Within HSE06@PBE, an ultrathin sheet of GeS is found to have an electron affinity (EA) of 3.1 eV.
Within revPBE+D3(BJ), a sheet of ZnCl2 (+1% biaxial strain in its plane) is found to have an electron affinity (EA) of 3.2 eV.
Within DFT (PBE), a sheet of InBiPBr (+4% biaxial strain in its plane) (remark: doubtful) is found to have an electron affinity (EA) of 5.3 eV.
Within DFT (PBEsol), an ultrathin sheet of HfZrTiSe6 (in-plane strain: +2.4%, biaxial) is found to have an electron affinity (EA) of 5.4 eV.
An ultrathin sheet of Sb2Se3 (in-plane strain: +2%, biaxial) was studied in DFT (PBE), where its electron affinity (EA) equals 4.6 eV.
An ultrathin sheet of Ge3Si3P4As2 (in-plane strain: +2%, biaxial) was studied in r2SCAN+D3(BJ) (remark: doubtful), where its electron affinity (EA) equals 4.0 eV.
Within HSE03, an ultrathin sheet of InGaSe3 (remark: doubtful) is found to have an electron affinity (EA) of 5.7 eV.
Within hybrid DFT (HSE06), a sheet of Sn3GeS8 is found to have an electron affinity (EA) of 5.1 eV.
Within DFT-LDA, an ultrathin sheet of GaSe is found to have an electron affinity (EA) of 3.7 eV.
An ultrathin sheet of WS2 was studied in hybrid DFT (HSE06), where its electron affinity (EA) equals 3.6 eV.
Within hybrid DFT (HSE06), an ultrathin sheet of CdMnCl4 (in-plane uniaxial ε = +1%, ⊥ shortest lattice translation) is found to have an electron affinity (EA) of 3.2 eV.
Within DFT-LDA, an ultrathin sheet of GeP (in-plane strain: -1%, biaxial) is found to have an electron affinity (EA) of 4.2 eV.
An ultrathin sheet of WTe2 (uniaxial strain of -3% parallel to the shortest primitive vector) was studied in HSE06@PBE (remark: doubtful: the step to a band edge, which was taken from another method's bands, may not hold here), where its electron affinity (EA) equals 3.2 eV.
A sheet of CaHBr was studied in r2SCAN+D3(BJ)-ATM+SOC, where its electron affinity (EA) equals 2.4 eV.
An ultrathin sheet of GeSb2Te4 was studied in DFT (r2SCAN) (remark: doubtful), where its electron affinity (EA) equals 4.2 eV.
An ultrathin sheet of Bi5SbSeTe8 was studied in MS2, where its electron affinity (EA) equals 4.5 eV.